{"formula": "ordered W0.5Mo0.5O3", "sg": "#74", "case": "+1.2% uniaxial strain along [001]", "xc": "LDA", "longest distance from W to its first shell of neighbours [Å]": 1.889, "mean transverse strain [%]": -0.212}
{"formula": "CdHfAs2O8", "sg": "#119", "xc": "PBE", "calculated smallest direct gap [eV]": 3.095}
{"formula": "FePd", "sg": "#166", "xc": "LDA", "volume [Å³ per atom]": 12.8}
{"formula": "Y2C2IBr", "case": "free-standing 2D crystal", "xc": "r²SCAN", "density of states within about 0.2 eV of the Fermi level [states/eV per atom]": 0.307}